Simulation summary

Calculations on Cu3VS3Se (space group R3m) (+1.5% uniaxial strain along [11-20]) with PBEsol yield a wavenumber of the lowest-lying optical phonon at the Brillouin zone centre (negative if imaginary) of 88.38 cm^-1, a ⟨ε∞⟩ of 7.871 and an isotropically averaged refractive index n(λ → ∞) of 2.805.
Calculations on Cu2Nb (space group I4/mmm, no. 139) with r2SCAN yield a wavenumber of the lowest-lying optical phonon at the Brillouin zone centre (negative if imaginary) of 157.9 cm^-1.
Calculations on Al2Cd2Se5 (space group P-3m1, no. 164) with HSE06+D3 yield a wavenumber of the lowest-lying optical phonon at the Brillouin zone centre (negative if imaginary) of 32.09 cm^-1.
With r²SCAN+D3(BJ)-ATM, we obtain for Ag2Cs3KP2 (space group Pm, no. 6) a wavenumber of the lowest-lying optical phonon at the Brillouin zone centre (negative if imaginary) of 45.67 cm^-1.
Calculations on KMnTe2 (space group I-4m2) with PBEsol yield a wavenumber of the lowest-lying optical phonon at the Brillouin zone centre (negative if imaginary) of 50.96 cm^-1.
With PBEsol, we obtain for MoW5 (space group C2/m, no. 12) a wavenumber of the lowest-lying optical phonon at the Brillouin zone centre (negative if imaginary) of 127.2 cm^-1.
Calculations on Cd3S3TeZn (space group P3m1, no. 156) (+1.5% biaxial strain parallel to (0001)) with Stillinger-Weber (force field) yield a wavenumber of the lowest-lying optical phonon at the Brillouin zone centre (negative if imaginary) of 48.40 cm^-1.
Calculations on Ag3AuLa2 (space group Pmm2, no. 25) (under 4 GPa pressure) with PBEsol yield a wavenumber of the lowest-lying optical phonon at the Brillouin zone centre (negative if imaginary) of 57.46 cm^-1.